Calculated properties

## B2 LaMg (space group Pm-3m)
PET-MAD-S 1.6 (machine-learned potential) results
arithmetic mean of the Voigt and Reuss shear moduli: 16.34 GPa
VRH-averaged elastic modulus E: 42.13 GPa
elastic tensor component C11: 41.01 GPa
elastic tensor component C12: 29.49 GPa
elastic tensor component C44: 31.74 GPa
Voigt-Reuss-Hill Poisson ratio ν_VRH: 0.289

## Ge3Si3N8 (space group P-6)
HSE06@PBE results
calculated band gap Eg: 4.76 eV